We ran transition-state theory on PBEsol with r2SCAN+rVV10's prefactor on Ni adatom at a close-packed Ir(100) step (remark: the same calculation in r2SCAN+rVV10 missed its lab check on barriers; functionals disagree on its spin; the prefactor is assumed, and may be tenfold off) and found that its exchange rate per path for step descent at 25 °C is 1.1e-17 s⁻¹, its exchange rate per path for step descent at 100 °C is 9.7e-12 s⁻¹, its exchange rate per path for step descent at 250 °C is 5.6e-05 s⁻¹ and its exchange rate per path for step descent at 400 °C is 0.32 s⁻¹. We ran transition-state theory on RPBE with PBEsol's prefactor on Cr adatom at a close-packed Rh(100) step (remark: the same calculation in r2SCAN+rVV10 missed its lab check on barriers; functionals disagree on its spin; the prefactor is assumed, and may be tenfold off) and found that its exchange rate per path for step descent at 25 °C is 200 s⁻¹, its exchange rate per path for step descent at 100 °C is 25000 s⁻¹, its exchange rate per path for step descent at 250 °C is 5.9e+06 s⁻¹ and its exchange rate per path for step descent at 400 °C is 1.2e+08 s⁻¹. When one Cr adatom at the triangular-microfaceted B step of the Pt(111) surface is calculated with transition-state theory on PBEsol (remark: the same calculation in r2SCAN+rVV10 missed its lab check on barriers; the prefactor is assumed, and may be tenfold off), the exchange rate per path for step descent at 25 °C is 3.4e+06 s⁻¹, the exchange rate per path for step descent at 100 °C is 5.2e+07 s⁻¹, the exchange rate per path for step descent at 250 °C is 1.2e+09 s⁻¹ and the exchange rate per path for step descent at 400 °C is 6.6e+09 s⁻¹. When one Sb adatom at the triangular-microfaceted B step of the Ti(0001) surface is calculated with transition-state theory on RPBE with PBEsol's prefactor (remark: the same calculation in r2SCAN+rVV10 missed its lab check on barriers; the prefactor is assumed, and may be tenfold off; only a scale, as the barrier is under 3 kT), the exchange rate per path for step descent at 25 °C is 1.9e+11 s⁻¹, the exchange rate per path for step descent at 100 °C is 3e+11 s⁻¹, the exchange rate per path for step descent at 250 °C is 5.1e+11 s⁻¹ and the exchange rate per path for step descent at 400 °C is 6.8e+11 s⁻¹. When a lone Ru adatom at an A step (square microfacet) of Ru(0001), with Si at every third step-edge site is calculated with transition-state theory on PBEsol (remark: the same calculation in r2SCAN+rVV10 missed its lab check on barriers; functionals disagree on its spin; the added element's arrangement is assumed; the prefactor is assumed, and may be tenfold off), the exchange rate per path for step descent at 25 °C is 2.2e+06 s⁻¹, the exchange rate per path for step descent at 100 °C is 3.9e+07 s⁻¹, the exchange rate per path for step descent at 250 °C is 1e+09 s⁻¹ and the exchange rate per path for step descent at 400 °C is 6.1e+09 s⁻¹. When a single Ir adatom at a type-A step edge (square microfacet) of Ag(111) is calculated with transition-state theory on PBEsol with r2SCAN+rVV10's prefactor (remark: the same calculation in r2SCAN+rVV10 missed its lab check on barriers; the adatom is metastable, as it's lower once it enters or rearranges the surface; the prefactor is assumed, and may be tenfold off; only a scale, as the barrier is under 3 kT), the exchange rate per path for step descent at 25 °C is 2.6e+11 s⁻¹, the exchange rate per path for step descent at 100 °C is 3.6e+11 s⁻¹, the exchange rate per path for step descent at 250 °C is 5.3e+11 s⁻¹ and the exchange rate per path for step descent at 400 °C is 6.5e+11 s⁻¹. We ran transition-state theory on r2SCAN+rVV10 with PBEsol's prefactor on one adsorbed Zr atom at a B-type step (triangular, {111}-like step face) on Zr(0001) (remark: this method missed its lab check on barriers; the slab's magnetism may be an artefact; the prefactor is assumed, and may be tenfold off) and found that its exchange rate per path for step descent at 25 °C is 2.8e+08 s⁻¹, its exchange rate per path for step descent at 100 °C is 1.5e+09 s⁻¹, its exchange rate per path for step descent at 250 °C is 1e+10 s⁻¹ and its exchange rate per path for step descent at 400 °C is 3e+10 s⁻¹. When a single Pd adatom at a type-A step edge (square microfacet) of Al(111) is calculated with transition-state theory on PBEsol with r2SCAN+rVV10's prefactor (remark: the same calculation in r2SCAN+rVV10 missed its lab check on barriers; the adatom is metastable, as it's lower once it enters or rearranges the surface; the prefactor is assumed, and may be tenfold off; only a scale, as the barrier is under 3 kT), the exchange rate per path for step descent at 25 °C is 1.1e+12 s⁻¹, the exchange rate per path for step descent at 100 °C is 1.3e+12 s⁻¹, the exchange rate per path for step descent at 250 °C is 1.6e+12 s⁻¹ and the exchange rate per path for step descent at 400 °C is 1.7e+12 s⁻¹. When Ta adatom at a close-packed Cu(100) step is calculated with transition-state theory on r2SCAN+rVV10 (remark: this method missed its lab check on barriers; the adatom is metastable, as it's lower once it enters or rearranges the surface; functionals disagree on its spin; the prefactor is assumed, and may be tenfold off), the exchange rate per path for step descent at 25 °C is 1e+08 s⁻¹, the exchange rate per path for step descent at 100 °C is 7.5e+08 s⁻¹, the exchange rate per path for step descent at 250 °C is 7.4e+09 s⁻¹ and the exchange rate per path for step descent at 400 °C is 2.6e+10 s⁻¹. We ran transition-state theory on PBEsol with r2SCAN+rVV10's prefactor on one Co adatom at the triangular-microfaceted B step of the Au(111) surface (remark: the same calculation in r2SCAN+rVV10 missed its lab check on barriers; the prefactor is assumed, and may be tenfold off; only a scale, as the barrier is under 3 kT) and found that its exchange rate per path for step descent at 250 °C is 1.8e+11 s⁻¹ and its exchange rate per path for step descent at 400 °C is 2.9e+11 s⁻¹. We ran transition-state theory on PBEsol with r2SCAN+rVV10's prefactor on a single Sb adatom at a type-A step edge (square microfacet) of Zn(0001) (remark: the same calculation in r2SCAN+rVV10 missed its lab check on barriers; only a scale, as the barrier is under 3 kT) and found that its exchange rate per path for step descent at 25 °C is 1.7e+11 s⁻¹, its exchange rate per path for step descent at 100 °C is 2.8e+11 s⁻¹, its exchange rate per path for step descent at 250 °C is 5.1e+11 s⁻¹ and its exchange rate per path for step descent at 400 °C is 7e+11 s⁻¹. When a single Rh adatom at a type-A step edge (square microfacet) of Ni(111) is calculated with transition-state theory on r2SCAN+rVV10 with RPBE's prefactor (remark: this method missed its lab check on barriers; the prefactor is assumed, and may be tenfold off), the exchange rate per path for step descent at 25 °C is 1.2e+10 s⁻¹ and the exchange rate per path for step descent at 100 °C is 3.3e+10 s⁻¹. When one Mo adatom at the triangular-microfaceted B step of the Pd(111) surface is calculated with transition-state theory on PBEsol (remark: the same calculation in r2SCAN+rVV10 missed its lab check on barriers; the adatom is metastable, as it's lower once it enters or rearranges the surface; a lower route may have been missed; the program warned about an electronic state; functionals disagree on its spin; the prefactor is assumed, and may be tenfold off), the exchange rate per path for step descent at 25 °C is 1.7e+10 s⁻¹, the exchange rate per path for step descent at 100 °C is 5.2e+10 s⁻¹ and the exchange rate per path for step descent at 250 °C is 1.9e+11 s⁻¹. We ran transition-state theory on RPBE with r2SCAN+rVV10's prefactor on Fe adatom at a close-packed Mo(110) step (remark: the same calculation in r2SCAN+rVV10 missed its lab check on barriers; the prefactor is assumed, and may be tenfold off) and found that its exchange rate per path for step descent at 25 °C is 0.017 s⁻¹, its exchange rate per path for step descent at 100 °C is 11 s⁻¹, its exchange rate per path for step descent at 250 °C is 18000 s⁻¹ and its exchange rate per path for step descent at 400 °C is 1.1e+06 s⁻¹. We ran transition-state theory on r2SCAN+rVV10 with PBEsol's prefactor on Au adatom at a close-packed Ta(110) step (remark: this method missed its lab check on barriers; the program warned about an electronic state; the slab's magnetism may be an artefact; the prefactor is assumed, and may be tenfold off) and found that its exchange rate per path for step descent at 25 °C is 9e-05 s⁻¹, its exchange rate per path for step descent at 100 °C is 0.15 s⁻¹, its exchange rate per path for step descent at 250 °C is 660 s⁻¹ and its exchange rate per path for step descent at 400 °C is 71000 s⁻¹. When a single Ta adatom at a type-A step edge (square microfacet) of Os(0001) is calculated with transition-state theory on r2SCAN+rVV10 (remark: this method missed its lab check on barriers; the prefactor is assumed, and may be tenfold off), the exchange rate per path for step descent at 25 °C is 0.0021 s⁻¹, the exchange rate per path for step descent at 100 °C is 2.2 s⁻¹, the exchange rate per path for step descent at 250 °C is 6100 s⁻¹ and the exchange rate per path for step descent at 400 °C is 500000 s⁻¹. When Zr adatom at a close-packed V(110) step is calculated with transition-state theory on r2SCAN+rVV10 with PBEsol's prefactor (remark: this method missed its lab check on barriers; the search for paths was incomplete; the prefactor is assumed, and may be tenfold off), the exchange rate per path for step descent at 25 °C is 0.11 s⁻¹, the exchange rate per path for step descent at 100 °C is 53 s⁻¹, the exchange rate per path for step descent at 250 °C is 57000 s⁻¹ and the exchange rate per path for step descent at 400 °C is 2.8e+06 s⁻¹. We ran transition-state theory on PBEsol on a single Zr adatom at a B step (with a triangular microfacet) of Hf(0001) (remark: the same calculation in r2SCAN+rVV10 missed its lab check on barriers; the prefactor is assumed, and may be tenfold off) and found that its exchange rate per path for step descent at 25 °C is 1.3e+10 s⁻¹ and its exchange rate per path for step descent at 100 °C is 3.3e+10 s⁻¹.